{"formula": "W", "sg": "Im3̄m, #229", "case": "V solute substituting for W at the edge dislocation with Burgers vector 1/2⟨111⟩, 1/2⟨111⟩(110) slip system, dislocation line along ⟨112⟩, one defect every 7.7 Å along the dislocation", "xc": "PBEsol", "dNN(V) at the dislocation core [Å]": 2.41, "Löwdin charge on V at the dislocation core [e]": 0.28, "distance of the lowest-energy site from the dislocation core centre [Å]": 1.2, "excess Voronoi volume of the lowest-energy site, evaluated in the undecorated dislocation core [%]": -2.9}